Calculated properties

* tetragonal ordered Al0.5Ga0.5N in No. 123: vdW-DF3-opt2 (remark: doubtful: it includes the strain energy of another functional's geometry) energy of mixing from AlN and GaN in the Fm-3m structure 34.16 meV/atom